Simulation summary

r²SCAN+rVV10 gives a Hf atom (in C6H18HfN3; bonded to 3 N, and to As of the surface) of the adsorbed product of the step Hf(NMe2)4 → Hf(NMe2)3* + NMe2* on clean InAs(110) (surface coverage 0.64 nm⁻²) (remark: the product may have lower forms) a minimum bond distance r_min(Hf–N) of 2.00 Å, a longest Hf–N bond length of 2.02 Å, a bond length between adsorbate Hf and surface As of 2.73 Å and a height above the topmost non-hydrogen atom of the adsorbate-free surface of 2.2 Å.